{"formula": "monoclinic In3GaTeSe3", "sg": "Pm", "case": "Pm ordered phase, 33% dissimilar pairs", "xc": "rev-vdW-DF2", "energy relative to the Pm order with 39% unlike pairs [meV/atom]": -1.899}